Within r2SCAN, the 108 O atoms in amorphous In-Ga-O with In:Ga = 2:1 (quenched, defect-free, sample ID 2) (remark: not checked against measurements; a learned potential made the glass) is found to have a mean O 1s core-level binding-energy shift in the initial-state approximation for the 22 sites coordinated by 2 In and 1 Ga, referenced to the mean of all O sites of -0.16 eV, a mean O 1s core-level binding-energy shift in the initial-state approximation for the 15 sites coordinated by 2 In and 2 Ga, referenced to the mean of all O sites of 0.16 eV, a mean initial-state ΔEB(O 1s) for the 11 sites with O–In coordination number 3 (zero at the mean of all O sites) of -0.29 eV, a mean O 1s core-level binding-energy shift in the initial-state approximation for the 33 sites coordinated by 3 In and 1 Ga, referenced to the mean of all O sites of 0.17 eV, a mean initial-state ΔEB(O 1s) for the 12 sites with O–In coordination number 4 (zero at the mean of all O sites) of -0.03 eV and a mean O 1s core-level binding-energy shift in the initial-state approximation for the 11 sites coordinated by 1 In and 2 Ga, referenced to the mean of all O sites of -0.05 eV.

The 10 O atoms (those within 4 Å of the defect) at interstitial H (charge -1; as H on metal; nearest metals Zn at 1.7 Å, Zn at 1.7 Å, In at 2.6 Å, Ga at 3.3 Å and Zn at 3.3 Å) in amorphous InGaZnO₄ was studied in r2SCAN (remark: not checked against measurements; a learned potential made the glass; usually not the lowest form at this charge; without the cell's charged background, about 0.2 eV higher per unit of positive charge), where its mean O 1s binding energy shift in the initial-state approximation, relative to the same atoms without the defect equals -0.08 eV.

Within r2SCAN, the 99 O atoms in amorphous In-Ga-Zn oxide (In:Ga:Zn = 2:1:1) (defect-free, quenched sample 1) (remark: not checked against measurements; a learned potential made the glass) is found to have a mean O 1s core-level binding-energy shift in the initial-state approximation for the 6 sites coordinated by 3 In and 1 Ga, referenced to the mean of all O sites of 0.22 eV, a mean O 1s core-level binding-energy shift in the initial-state approximation for the 6 sites coordinated by 3 In and 1 Zn, referenced to the mean of all O sites of 0.27 eV, a mean initial-state ΔEB(O 1s) for the 3 sites with O–In coordination number 4 (zero at the mean of all O sites) of 0.06 eV, a mean O 1s core-level binding-energy shift in the initial-state approximation for the 4 sites coordinated by 1 In and 2 Ga, referenced to the mean of all O sites of 0.09 eV, an average initial-state O 1s binding energy shift of the 15 atoms coordinated by 1 In, 1 Ga and 1 Zn relative to the overall O average of -0.14 eV and an average initial-state O 1s binding energy shift of the 4 atoms coordinated by 1 In, 1 Ga and 2 Zn relative to the overall O average of 0.15 eV.

Within PBEsol on HSE06 geometries, the model's 65 O atoms bonded to three Al in the amorphous Al2O3 in a stack of overlayer of Al₂O₃ on (001)-oriented InP terminated by indium atoms (remark: atoms' shifts narrowly missed their lab check; one small model of the interface) is found to have a mean initial-state O 1s binding energy shift relative to the average in the amorphous Al₂O₃ interior of -0.02 eV, a lowest initial-state shift ΔEB of the O 1s level relative to its mean in the interior of the amorphous Al₂O₃ of -0.75 eV and an O 1s ΔBE_max (initial state, vs. a-Al₂O₃ interior mean) of 0.87 eV.

Within PBEsol on HSE06 geometries, the model's 4 O atoms bonded to three Ga in the amorphous InGaZnO4 in a stack of model 2 of the amorphous SiO₂/amorphous InGaZnO₄ heterostructure (remark: atoms' shifts narrowly missed their lab check; one small model of the interface) is found to have a mean initial-state O 1s binding energy shift relative to the average in the amorphous InGaZnO₄ interior of 0.02 eV, a lowest initial-state shift ΔEB of the O 1s level relative to its mean in the interior of the amorphous InGaZnO₄ of -0.13 eV and an O 1s ΔBE_max (initial state, vs. a-InGaZnO₄ interior mean) of 0.16 eV.

Within r2SCAN, the 10 non-hydroxyl O atoms (those within 4 Å of the defect) at interstitial H (charge -1; as a hydroxyl; nearest metals Zn at 2.4 Å, Zn at 2.4 Å, In at 2.7 Å, In at 2.7 Å and Ga at 2.7 Å) in a-InGaZnO (In:Ga:Zn = 5:1:3) (remark: not checked against measurements; a learned potential made the glass; it may ionize in a larger cell; metals trap two of the electrons, and in HSE06 such forms are almost never as stable as charge +1; without the cell's charged background, about 0.2 eV higher per unit of positive charge) is found to have a mean O 1s binding energy shift in the initial-state approximation, relative to the same atoms without the defect of 0.10 eV.

The 10 O atoms (those within 4 Å of the defect) at an O vacancy (charge +2; the missing O was bonded to 1 In and 2 Ga; nearest metals Ga at 1.9 Å, In at 2.5 Å, Ga at 2.7 Å, In at 3.4 Å and Ga at 3.5 Å) in amorphous In-Ga oxide (In:Ga = 1:1) was studied in r2SCAN (remark: not checked against measurements; a learned potential made the glass; includes a lasting rearrangement of the glass; without the cell's charged background, about 0.2 eV higher per unit of positive charge), where its mean O 1s binding energy shift in the initial-state approximation, relative to the same atoms without the defect equals 0.04 eV.

The 11 non-hydroxyl O atoms (those within 4 Å of the defect) at interstitial H (charge +1; as a hydroxyl; nearest metals In at 2.6 Å, In at 2.7 Å, Ga at 2.9 Å, In at 3.0 Å and Ga at 3.1 Å) in a-InGaZnO (In:Ga:Zn = 3:1:2) was studied in r2SCAN (remark: not checked against measurements; a learned potential made the glass; without the cell's charged background, about 0.2 eV higher per unit of positive charge), where its mean O 1s binding energy shift in the initial-state approximation, relative to the same atoms without the defect equals 0.11 eV.

The 10 non-hydroxyl O atoms (those within 4 Å of the defect) at interstitial H (charge -1; as a hydroxyl; nearest metals Zn at 2.5 Å, In at 2.6 Å, In at 2.6 Å, In at 3.0 Å and In at 3.3 Å) in a-InGaZnO (In:Ga:Zn = 10:1:1) was studied in r2SCAN (remark: not checked against measurements; a learned potential made the glass; it may ionize in a larger cell; metals trap two of the electrons, and in HSE06 such forms are almost never as stable as charge +1; without the cell's charged background, about 0.2 eV higher per unit of positive charge), where its mean O 1s binding energy shift in the initial-state approximation, relative to the same atoms without the defect equals -0.06 eV.

The 98 O atoms in a-InGaZnO (In:Ga:Zn = 3:1:1) (quenched, defect-free, sample ID 2) was studied in r2SCAN (remark: not checked against measurements; a learned potential made the glass), where its mean O 1s core-level binding-energy shift in the initial-state approximation for the 9 sites coordinated by 3 In and 1 Zn, referenced to the mean of all O sites equals -0.11 eV, its mean initial-state ΔEB(O 1s) for the 14 sites with O–In coordination number 4 (zero at the mean of all O sites) equals -0.01 eV, its mean O 1s core-level binding-energy shift in the initial-state approximation for the 3 sites coordinated by 1 In and 2 Ga, referenced to the mean of all O sites equals 0.01 eV, its average initial-state O 1s binding energy shift of the 3 atoms coordinated by 1 In, 1 Ga and 1 Zn relative to the overall O average equals -0.10 eV and its average initial-state O 1s binding energy shift of the 5 atoms coordinated by 1 In, 1 Ga and 2 Zn relative to the overall O average equals 0.17 eV.

Within r2SCAN, the 11 O atoms (those within 4 Å of the defect) at interstitial H (charge -1; as H on metal; nearest metals In at 1.9 Å, In at 2.0 Å, In at 2.2 Å, Zn at 2.9 Å and In at 3.5 Å) in a-InGaZnO (In:Ga:Zn = 5:1:6) (remark: not checked against measurements; a learned potential made the glass; usually not the lowest form at this charge; includes a lasting rearrangement of the glass; without the cell's charged background, about 0.2 eV higher per unit of positive charge) is found to have a mean O 1s binding energy shift in the initial-state approximation, relative to the same atoms without the defect of -0.06 eV.

The 10 non-hydroxyl O atoms (those within 4 Å of the defect) at interstitial H (charge -1; as a hydroxyl; nearest metals Zn at 2.4 Å, Zn at 2.6 Å, Zn at 2.6 Å, Ga at 2.7 Å and In at 2.7 Å) in amorphous In-Ga-Zn oxide (In:Ga:Zn = 1:1:4) was studied in r2SCAN (remark: not checked against measurements; a learned potential made the glass; the structure isn't a minimum in HSE06; it may ionize in a larger cell; metals trap two of the electrons, and in HSE06 such forms are almost never as stable as charge +1; without the cell's charged background, about 0.2 eV higher per unit of positive charge), where its mean O 1s binding energy shift in the initial-state approximation, relative to the same atoms without the defect equals -0.10 eV.

The 11 O atoms (those within 4 Å of the defect) at an O vacancy holding one H (charge -1; as H on metal; the missing O was bonded to 2 Ga and 1 Zn; nearest metals Ga at 1.6 Å, Zn at 2.0 Å, In at 3.0 Å, Zn at 3.2 Å and Zn at 3.4 Å) in a-InGaZnO (In:Ga:Zn = 1:1:2) was studied in r2SCAN (remark: not checked against measurements; a learned potential made the glass; it may ionize in a larger cell; metals trap two of the electrons, and in HSE06 such forms are almost never as stable as charge +1; includes a lasting rearrangement of the glass; without the cell's charged background, about 0.2 eV higher per unit of positive charge), where its mean O 1s binding energy shift in the initial-state approximation, relative to the same atoms without the defect equals -0.03 eV.

The 12 O atoms (those within 4 Å of the defect) at an O vacancy holding one H (charge +1; as H on metal; the missing O was bonded to 1 In, 2 Ga and 1 Zn; nearest metals Ga at 1.8 Å, Ga at 2.1 Å, In at 2.2 Å, Zn at 2.4 Å and Zn at 3.6 Å) in a-InGaZnO (In:Ga:Zn = 1:2:1) was studied in r2SCAN (remark: not checked against measurements; a learned potential made the glass; without the cell's charged background, about 0.2 eV higher per unit of positive charge), where its mean O 1s binding energy shift in the initial-state approximation, relative to the same atoms without the defect equals 0.21 eV.

The 12 O atoms (those within 4 Å of the defect) at interstitial H (charge -1; as H on metal; nearest metals In at 1.9 Å, In at 2.0 Å, In at 2.7 Å, In at 2.9 Å and In at 3.4 Å) in amorphous In-Zn oxide (In:Zn = 5:1) was studied in r2SCAN (remark: not checked against measurements; a learned potential made the glass; usually not the lowest form at this charge; includes a lasting rearrangement of the glass; without the cell's charged background, about 0.2 eV higher per unit of positive charge), where its mean O 1s binding energy shift in the initial-state approximation, relative to the same atoms without the defect equals -0.01 eV.

The 11 O atoms (those within 4 Å of the defect) at an O vacancy (charge 0; the missing O was bonded to 4 In; nearest metals In at 1.6 Å, In at 2.1 Å, In at 2.1 Å and In at 2.7 Å) in amorphous In₂O₃ was studied in r2SCAN (remark: not checked against measurements; a learned potential made the glass; it may ionize in a larger cell), where its mean O 1s binding energy shift in the initial-state approximation, relative to the same atoms without the defect equals -0.03 eV.

The 10 non-hydroxyl O atoms (those within 4 Å of the defect) at interstitial H (charge -1; as a hydroxyl; nearest metals Ga at 2.4 Å, In at 2.6 Å, In at 2.6 Å, In at 2.6 Å and In at 2.9 Å) in amorphous In-Ga-Zn oxide (In:Ga:Zn = 2:2:1) was studied in r2SCAN (remark: not checked against measurements; a learned potential made the glass; it may ionize in a larger cell; metals trap two of the electrons, and in HSE06 such forms are almost never as stable as charge +1; without the cell's charged background, about 0.2 eV higher per unit of positive charge), where its mean O 1s binding energy shift in the initial-state approximation, relative to the same atoms without the defect equals -0.18 eV.

Within r2SCAN, the 13 O atoms (those within 4 Å of the defect) at an O vacancy holding one H (charge +1; as H on metal; the missing O was bonded to 2 In and 2 Zn; nearest metals Zn at 1.8 Å, Zn at 1.9 Å, In at 2.2 Å, In at 2.6 Å and Ga at 3.4 Å) in a-InGaZnO (In:Ga:Zn = 2:1:2) (remark: not checked against measurements; a learned potential made the glass; without the cell's charged background, about 0.2 eV higher per unit of positive charge) is found to have a mean O 1s binding energy shift in the initial-state approximation, relative to the same atoms without the defect of 0.09 eV.

The 9 O atoms (those within 4 Å of the defect) at an O vacancy (charge +2; the missing O was bonded to 1 In and 2 Zn; nearest metals In at 2.1 Å, Zn at 2.3 Å, Zn at 3.0 Å, Ga at 3.3 Å and Zn at 3.4 Å) in a-InGaZnO (In:Ga:Zn = 1:3:6) was studied in r2SCAN (remark: not checked against measurements; a learned potential made the glass; without the cell's charged background, about 0.2 eV higher per unit of positive charge), where its mean O 1s binding energy shift in the initial-state approximation, relative to the same atoms without the defect equals 0.33 eV.

Within PBEsol on HSE06 geometries, the model's 3 O atoms bonded to four In in the amorphous In3GaZn2O8 in a stack of amorphous HfO2 on amorphous In3GaZn2O8 (remark: atoms' shifts narrowly missed their lab check; one small model of the interface) is found to have a mean initial-state O 1s binding energy shift relative to the average in the amorphous In₃GaZn₂O₈ interior of 0.31 eV, a lowest initial-state shift ΔEB of the O 1s level relative to its mean in the interior of the amorphous In₃GaZn₂O₈ of -0.01 eV and an O 1s ΔBE_max (initial state, vs. a-In₃GaZn₂O₈ interior mean) of 0.73 eV.

Within r2SCAN, the 11 O atoms (those within 4 Å of the defect) at interstitial H (charge -1; as H on metal; nearest metals Zn at 1.6 Å, In at 2.0 Å, Zn at 2.3 Å, Zn at 2.8 Å and In at 3.3 Å) in amorphous In-Zn oxide (In:Zn = 1:2) (remark: not checked against measurements; a learned potential made the glass; usually not the lowest form at this charge; without the cell's charged background, about 0.2 eV higher per unit of positive charge) is found to have a mean O 1s binding energy shift in the initial-state approximation, relative to the same atoms without the defect of -0.14 eV.

The 13 O atoms (those within 4 Å of the defect) at an O vacancy (charge 0; the missing O was bonded to 1 In and 2 Ga; nearest metals Ga at 1.4 Å, Ga at 2.0 Å, In at 2.1 Å, Ga at 3.4 Å and Ga at 3.4 Å) in amorphous In-Ga-O with In:Ga = 1:2 was studied in r2SCAN (remark: not checked against measurements; a learned potential made the glass), where its mean O 1s binding energy shift in the initial-state approximation, relative to the same atoms without the defect equals -0.01 eV.

Within r2SCAN, the 11 O atoms (those within 4 Å of the defect) at interstitial H (charge -1; as H on metal; nearest metals Zn at 1.6 Å, Zn at 1.9 Å, Zn at 2.1 Å, Zn at 2.3 Å and Zn at 3.0 Å) in a-InGaZnO (In:Ga:Zn = 2:1:3) (remark: not checked against measurements; a learned potential made the glass; usually not the lowest form at this charge; without the cell's charged background, about 0.2 eV higher per unit of positive charge) is found to have a mean O 1s binding energy shift in the initial-state approximation, relative to the same atoms without the defect of -0.15 eV.

Within PBEsol on HSE06 geometries, the model's 3 O atoms bonded to one Al, one In and one Zn in the amorphous In3GaZn2O8 in a stack of amorphous Al2O3 on amorphous In3GaZn2O8 (remark: atoms' shifts narrowly missed their lab check; one small model of the interface) is found to have a mean initial-state O 1s binding energy shift relative to the average in the amorphous In₃GaZn₂O₈ interior of -0.44 eV, a lowest initial-state shift ΔEB of the O 1s level relative to its mean in the interior of the amorphous In₃GaZn₂O₈ of -0.73 eV and an O 1s ΔBE_max (initial state, vs. a-In₃GaZn₂O₈ interior mean) of 0.06 eV.